Computed values

the gas-phase dissociative electron attachment e⁻ + P(vinyl)2 → P(vinyl) + C2H3⁻ by r2SCAN-D4//ωB97X-D3(BJ) (remark: not checked against measurements) → reaction threshold energy from thermochemistry at 0 K 2.76 eV
the gas-phase dissociative electron attachment e⁻ + WO2(OH)(OtBu) → WO(OH)(OtBu) + O⁻ by PBE0-D3(BJ)//ωB97X-D3(BJ) (remark: not checked against measurements) → reaction threshold energy from thermochemistry at 0 K 5.60 eV
gas-phase ion-pair formation e⁻ + GaMe2(O2CH) → GaMe2⁺ + O2CH⁻ + e⁻ by ωB97M-V//ωB97X-D3(BJ) (remark: not checked against measurements) → reaction threshold energy from thermochemistry at 0 K 7.51 eV
dissociative ionization of gaseous TaBr by electron impact to give Ta + Br⁺ + 2 e⁻ by CCSD(T)//ωB97X-D3(BJ) (remark: not checked against measurements; includes a large, rough spin-orbit shift; a ground state's spin is unsure; an atom's spin-orbit lowering may be too small) → reaction threshold energy from thermochemistry at 0 K 15.24 eV
reaction PtOBr2(g) + e⁻ → PtOBr⁺(g) + Br(g) + 2e⁻ by CCSD(T)//ωB97X-D3(BJ) (remark: not checked against measurements; a ground state's spin is unsure) → reaction threshold energy from thermochemistry at 0 K 11.84 eV
dissociative ionization of gaseous NbI5 into NbI4 + I⁺ + 2 e⁻ by electron impact by B2GP-PLYP-D3(BJ)//ωB97X-D3(BJ) (remark: not checked against measurements; includes a large, rough spin-orbit shift) → reaction threshold energy from thermochemistry at 0 K 12.01 eV
the gas-phase dissociative electron attachment e⁻ + SnCl(OH)2 → Sn(OH)2 + Cl⁻ by CCSD(T)//ωB97X-D3(BJ) (remark: not checked against measurements) → reaction threshold energy from thermochemistry at 0 K -1.78 eV
the gas-phase dissociative ionization e⁻ + AlMe2(OH2) → AlMe(OH2)⁺ + CH3 + 2 e⁻ by CCSD(T)//ωB97X-D3(BJ) (remark: not checked against measurements) → reaction threshold energy from thermochemistry at 0 K 8.67 eV
gas-phase dissociative ionization e⁻ + SiCl2(NEt2) → SiCl2 + NEt2⁺ (rearranged) + 2 e⁻ by B2GP-PLYP-D3(BJ)//ωB97X-D3(BJ) (remark: not checked against measurements) → reaction threshold energy from thermochemistry at 0 K 7.40 eV
gas-phase dissociative ionization e⁻ + GaEt2Cl → GaEt2⁺ + Cl + 2 e⁻ by B2GP-PLYP-D3(BJ)//ωB97X-D3(BJ) (remark: not checked against measurements) → reaction threshold energy from thermochemistry at 0 K 10.43 eV
gas-phase dissociative electron attachment e⁻ + SiMe2(OMe) → SiMe(OMe) + CH3⁻ by PBE0-D3(BJ)//ωB97X-D3(BJ) (remark: not checked against measurements) → reaction threshold energy from thermochemistry at 0 K 2.40 eV
gas-phase dissociative electron attachment e⁻ + SiF(NMe2)3 → Si(NMe2)3 + F⁻ by PBE0-D3(BJ)//ωB97X-D3(BJ) (remark: not checked against measurements) → reaction threshold energy from thermochemistry at 0 K 3.52 eV
the gas-phase dissociative ionization e⁻ + GaMe(tBu) → Ga(tBu) + CH3⁺ + 2 e⁻ by ωB97M-V//ωB97X-D3(BJ) (remark: not checked against measurements) → reaction threshold energy from thermochemistry at 0 K 11.18 eV
the gas-phase dissociative electron attachment e⁻ + AlH3(AsH3) → AlH2(AsH3)⁻ + H by CCSD(T)//ωB97X-D3(BJ) (remark: not checked against measurements) → reaction threshold energy from thermochemistry at 0 K 2.63 eV
the gas-phase ion-pair formation e⁻ + Si(OH)3(OEt) → Si(OH)3⁻ + OEt⁺ (rearranged) + e⁻ by r2SCAN-D4//ωB97X-D3(BJ) (remark: not checked against measurements) → reaction threshold energy from thermochemistry at 0 K 10.27 eV
the gas-phase dissociative electron attachment e⁻ + (SiMeCl2)2 → CH3SiClSiCl2CH3⁻ + Cl, parent molecule: 1,1,2,2-tetrachloro-1,2-dimethyldisilane by CCSD(T)//ωB97X-D3(BJ) (remark: not checked against measurements) → reaction threshold energy from thermochemistry at 0 K 2.37 eV
gas-phase ion-pair formation e⁻ + AlCp → Al⁺ + Cp⁻ + e⁻ by ωB97M-V//ωB97X-D3(BJ) (remark: not checked against measurements) → reaction threshold energy from thermochemistry at 0 K 7.98 eV
dissociative ionization of gaseous ICl3 into ICl2 + Cl⁺ + 2 e⁻ by electron impact by r2SCAN-D4//ωB97X-D3(BJ) (remark: not checked against measurements) → reaction threshold energy from thermochemistry at 0 K 14.63 eV
reaction RuF3(NH2)(g) + e⁻ → RuF2(NH2)⁺(g) + F(g) + 2e⁻ by r2SCAN-D4//ωB97X-D3(BJ) (remark: not checked against measurements; a ground state's spin is unsure) → reaction threshold energy from thermochemistry at 0 K 12.53 eV
gas-phase dissociative electron attachment e⁻ + GaBr3(NHMe2) → GaBr3⁻ + HNMe2 by B2GP-PLYP-D3(BJ)//ωB97X-D3(BJ) (remark: not checked against measurements) → reaction threshold energy from thermochemistry at 0 K -0.36 eV
the gas-phase ion-pair formation e⁻ + Ni(CO)(N2) → Ni(CO)⁻ + N2⁺ + e⁻ by PBE0-D3(BJ)//ωB97X-D3(BJ) (remark: not checked against measurements) → reaction threshold energy from thermochemistry at 0 K 16.33 eV
the gas-phase dissociative electron attachment e⁻ + ZnH(OtBu) → ZnH⁻ + OtBu by PBE0-D3(BJ)//ωB97X-D3(BJ) (remark: not checked against measurements) → reaction threshold energy from thermochemistry at 0 K 2.85 eV
gas-phase electron-impact dissociative ionization SnF(OH)2 + e⁻ → OH⁺ + SnF(OH) + 2e⁻ by CCSD(T)//ωB97X-D3(BJ) (remark: not checked against measurements) → reaction threshold energy from thermochemistry at 0 K 14.58 eV
gas-phase ion-pair formation e⁻ + AcOnBu → nBu⁺ (rearranged) + OAc⁻ + e⁻, parent molecule: butyl acetate by PBE0-D3(BJ)//ωB97X-D3(BJ) (remark: not checked against measurements) → reaction threshold energy from thermochemistry at 0 K 7.60 eV
polar dissociation of an isolated ZrF3Cl molecule to ZrF3⁺ and Cl⁻ by electron impact by B2GP-PLYP-D3(BJ)//ωB97X-D3(BJ) (remark: not checked against measurements) → reaction threshold energy from thermochemistry at 0 K 9.52 eV
reaction BH2F(g) + e⁻ → BH2⁺(g) + F(g) + 2e⁻ by PBE0-D3(BJ)//ωB97X-D3(BJ) (remark: not checked against measurements) → reaction threshold energy from thermochemistry at 0 K 15.54 eV
gas-phase DEA pathway from P(OH)2 to the fragment anion OH⁻ and its neutral counterpart P(OH) by ωB97M-V//ωB97X-D3(BJ) (remark: not checked against measurements) → reaction threshold energy from thermochemistry at 0 K 2.43 eV
gas-phase ion-pair formation e⁻ + LaCl2(NHMe) → LaCl(NHMe)⁺ + Cl⁻ + e⁻ by CCSD(T)//ωB97X-D3(BJ) (remark: not checked against measurements) → reaction threshold energy from thermochemistry at 0 K 7.10 eV
electron-impact dissociative attachment of CH2=CF gas producing CH2C + F⁻, parent molecule: 1-fluorovinyl radical by B2GP-PLYP-D3(BJ)//ωB97X-D3(BJ) (remark: not checked against measurements) → reaction threshold energy from thermochemistry at 0 K 0.55 eV
reaction MoCl2Br3(g) + e⁻ → MoCl2Br2⁺(g) + Br(g) + 2e⁻ by B2GP-PLYP-D3(BJ)//ωB97X-D3(BJ) (remark: not checked against measurements) → reaction threshold energy from thermochemistry at 0 K 9.84 eV
polar dissociation of an isolated CBrI molecule to CBr⁺ and I⁻ by electron impact by ωB97M-V//ωB97X-D3(BJ) (remark: not checked against measurements) → reaction threshold energy from thermochemistry at 0 K 7.67 eV
the gas-phase ion-pair formation e⁻ + SbHF2 → SbF2⁺ + H⁻ + e⁻ by PBE0-D3(BJ)//ωB97X-D3(BJ) (remark: not checked against measurements) → reaction threshold energy from thermochemistry at 0 K 10.71 eV